Computed values

- bond-breaking step HCOOH* → HCOO* + hydrogen adatom on ruthenium (0001) with a preadsorbed CH3 density of 5.9 nm⁻², supercell area of 1.02 nm²: r2SCAN+rVV10//rev-vdW-DF2 (remark: the same calculation in rev-vdW-DF2 missed its lab check on clean surfaces' barriers; any barrier to entering the layer is left out) saddle-point energy with respect to the gaseous reactant -0.67 eV